Calculated properties

| compound | space group | system | theory | result |
|---|---|---|---|---|
| Fe5Co2Ni | R3m, rhombohedral | substitutional aluminum on the iron site (Al_Fe) (site 2 of 5), 1/20 substitution | DFT (r2SCAN) | electronic density of states near the Fermi level (within about 0.4 eV) 0.638 states/eV per atom; spin polarization near EF -54.58 %; net spin magnetisation per cell 70.53 μ_B; highest spin magnetic moment among all atomic sites 3.012 μ_B |
| SrAu4Zn6 | P-6m2, hexagonal | substitutional cadmium on the gold site (Cd_Au) (9-fold site), x_Cd = 25% | DFT (PBEsol) | electronic density of states near the Fermi level (within about 0.4 eV) 0.353 states/eV per atom |